First-principles data

| compound | space group | functional | remark | mixing energy relative to Ir and Ag in the Fm-3m structure [meV atom⁻¹] |
|---|---|---|---|---|
| AgIr | P4/mmm | LAK | doubtful: the cell and its end members may not have kept one structure | 462.4 |